DFT results

unmodified cobalt (0001), ordered monolayer of the phosphonic acid C2H7O3P (R-PO(OH)2 → RPO3H* + ½ H2, R = ethyl), grafting density 3.81 molecules/nm², 1 per simulation cell; r²SCAN+rVV10 on rev-vdW-DF2 geometries (remark: not checked against measurements; uncertain by about 0.2 μB); change in the ferromagnetic slab's spin moment on coating: 0.4 μB per molecule